Simulation summary

We ran LDA on r²SCAN+rVV10 geometries on a shorted capacitor of polar (Pca21) Hf0.5Zr0.5O2 (001) between O-ended RuO2(100) electrodes (8 cation planes thick, ordered alloy, rutile RuO2 strained to fit the film, abrupt single-domain model, polarization counted from cubic fluorite, with 1/2 O added and 1/2 H added for each outermost cation at its top interface, polarized toward the top interface) (remark: not checked against measurements; sensitive to spin; sensitive to spin in the reference capacitor; the reference film became distorted at an interface) and found that its shift of the top interface's electron barrier from the stoichiometric interface's is 1.57 eV.
We ran r²SCAN+rVV10 on an MFM capacitor at 0 V (ferroelectric: tetragonal P4mm PbTiO₃ (001), both electrodes: Pt (001)) (17 cation planes thick, ending in PbO, fcc Pt strained to fit the film, abrupt single-domain model, with Ba in place of all the outermost cations at its top interface, polarized toward the top interface) (remark: not checked against measurements; carriers spilled into the film in r2SCAN+rVV10, so barriers and fields reflect a pinned band edge, not the interface) and found that its shift of the top interface's electron barrier from the stoichiometric interface's is -0.98 eV.
When a shorted capacitor of tetragonal (P4mm) PbTiO3 (001) between RuO2-ended SrRuO3(001) electrodes (17 cation planes thick, ending in PbO, cubic perovskite SrRuO3 strained to fit the film, abrupt single-domain model, with Ca in place of all the outermost cations at its top interface, polarized away from the top interface) is calculated with RPBE on r²SCAN+rVV10 geometries (remark: not checked against measurements; sensitive to spin; a band edge is near the Fermi level in r2SCAN+rVV10, so carriers may spill into the film; a band edge is near the Fermi level in r2SCAN+rVV10, so carriers may spill into the film in the reference capacitor), the shift of the top interface's electron barrier from the stoichiometric interface's is 0.13 eV.
When a shorted capacitor of polar (Pca21) ZrO2 (111) between Ru(0001) electrodes (6 cation planes thick, hcp Ru strained to fit the film, abrupt single-domain model, polarization counted from cubic fluorite, with 1/2 H added for each outermost cation at its top interface, polarized away from the top interface) is calculated with r²SCAN+rVV10 (remark: not checked against measurements), the shift of the top interface's electron barrier from the stoichiometric interface's is 0.10 eV.
We ran PBEsol on r²SCAN+rVV10 geometries on a polar orthorhombic Hf₀.₅Zr₀.₅O₂(111) thin film (space group Pca2_1) with iridium (111) top and bottom electrodes shorted together (6 cation planes thick, ordered alloy, fcc Ir strained to fit the film, abrupt single-domain model, polarization counted from cubic fluorite, with 1/2 O added for each outermost cation at its top interface, polarized toward the top interface) (remark: not checked against measurements) and found that its shift of the top interface's electron barrier from the stoichiometric interface's is 0.31 eV.
When a shorted metal-ferroelectric-metal structure of Pca2_1 Hf₀.₅Zr₀.₅O₂(001) with W(110) as top and bottom electrodes (8 cation planes thick, ordered alloy, bcc W strained to fit the film, abrupt single-domain model, polarization counted from cubic fluorite, with V in place of all the outermost cations and 1/2 O added for each outermost cation at its top interface, polarized away from the top interface) is calculated with r²SCAN+rVV10 (remark: not checked against measurements; sensitive to spin), the shift of the top interface's electron barrier from the stoichiometric interface's is 0.48 eV.
When a polar Pca2_1 Hf₀.₅Zr₀.₅O₂(001) slab between the Ti faces of two TiN(111) electrodes shorted together (8 cation planes thick, ordered alloy, rock-salt TiN strained to fit the film, abrupt single-domain model, polarization counted from cubic fluorite, with Nb in place of all the outermost cations and 1/2 O added for each outermost cation at its top interface, polarized away from the top interface) is calculated with PBEsol on r²SCAN+rVV10 geometries (remark: not checked against measurements; the film became distorted at an interface; the reference film became distorted at an interface), the shift of the top interface's electron barrier from the stoichiometric interface's is 0.65 eV.
When a shorted metal-ferroelectric-metal structure of Pca2_1 ZrO₂(001) with Mo(110) as top and bottom electrodes (8 cation planes thick, bcc Mo strained to fit the film, abrupt single-domain model, polarization counted from cubic fluorite, with 1 O added for each outermost cation at its top interface, polarized away from the top interface) is calculated with r²SCAN+rVV10 (remark: not checked against measurements), the shift of the top interface's electron barrier from the stoichiometric interface's is 0.28 eV.